We ran DFT (PBEsol) on ZrCd2N2 (space group P-3m1, No. 164) and found that its formation enthalpy is -0.59 eV per atom.
When La2CdBaO5 (space group Immm, No. 71) is calculated with r²SCAN+D3(BJ)-ATM, the formation enthalpy is -2.91 eV per atom.